Computed values

a Cu self-adatom on Cu(111) with 25 at.% Mo in the outermost layer was studied in transition-state theory on RPBE with PBEsol's prefactor (remark: not checked against measurements; the added element's arrangement is assumed; only a scale, as the barrier is under 3 kT), where its k_hop per path along the easiest direction (T = 250 °C) equals 1.3e+11 s⁻¹ and its k_hop per path along the easiest direction (T = 400 °C) equals 2.6e+11 s⁻¹.

a single Mo adatom on two layers of pseudomorphic Cu on Ru(0001) was studied in transition-state theory on PBEsol with r2SCAN+rVV10's prefactor (remark: not checked against measurements; the adatom is metastable, as it's lower once it enters or rearranges the surface; functionals disagree on its spin; the added element's arrangement is assumed), where its k_hop per path along the easiest direction (T = 25 °C) equals 1.7e+08 s⁻¹, its k_hop per path along the easiest direction (T = 100 °C) equals 1.3e+09 s⁻¹, its k_hop per path along the easiest direction (T = 250 °C) equals 1.3e+10 s⁻¹ and its k_hop per path along the easiest direction (T = 400 °C) equals 4.5e+10 s⁻¹.